First-principles data

We ran RPBE//rev-vdW-DF2 on the reaction Ru(chd)(CO)3* + O* → Ru(chd)(CO)2* + CO2* on Ru(10-15) precovered with 5.9 O per nm² (1.69 nm² cell, chd: 1,3-cyclohexadiene) (remark: the barrier may be far too high, as the path may not begin at the reactant's lowest pose; the layer rearranges into a higher form than its reference, and a lower one may exist; the search may have missed a lower arrangement of the layer; the clean surface was searched harder than the layer; it binds differently on the clean surface; the clean surface's cell may differ in width; the clean surface's value is doubtful) and found that its ΔE_TS relative to the clean surface (gas-phase reference for both) is 2.98 eV.
We ran optB88-vdW//rev-vdW-DF2 on the surface reaction Rh(MeNC(Me)NMe)(CO)2(a) → Rh(CH3NC(CH3)NCH2)(CO)2(a) + H(a) on Rh(111) with a preadsorbed O density of 10.2 nm⁻² (1.57 nm² cell, Me-amd: N,N'-dimethylacetamidinate) (remark: the same calculation in rev-vdW-DF2 missed its lab check on clean surfaces' barriers; it binds differently on the clean surface) and found that its ΔE_TS relative to the clean surface (gas-phase reference for both) is 1.58 eV.